DFT results

formula	space group	case	theory	volume per atom [Å3/atom]
Bi2OSeCl2	Cm	-	optPBE-vdW	26.1
Ti2Mn2Al3Ga	I4mm	-	GGA-PBEsol	14.1
PdAl2	Fm-3m	-	LDA	16.6
Al5Bi2AsSe3	Pmm2	-	HSE	28.2
Mg2PbI6	C2/m	-	rVV10	37.9
Pt4Ag3	I4/mmm	-	r²SCAN	16.0
Ru2NiGa	P4/mmm	-	OFR2	12.6
Zr2S	P63/mmc	+1.5% [0001] uniaxial strain	LDA	19.4
CsRbTeF4Br2	I-4m2	-	HSE	30.7
TiCoPtGa	I-4m2	at 2 gigapascals	MACE-MPA-0 (machine-learned potential)	13.8
MgZnSe2	P3m1	-1% [0001] uniaxial strain	WC	24.9
NaBiSn2O6	Imm2	-	r2SCAN+D3(BJ)-ATM	12.7
Au2HPS4	P1	-	PET-OMat-S+D3(BJ) (machine-learned potential)	20.0
TaCu5Al4	P4/mmm	-	AM05	13.2
Al4NP2As	Pm	-	GGA-PBEsol	17.9
CaCoRuGe2	I-4m2	-	GGA-PBEsol	16.8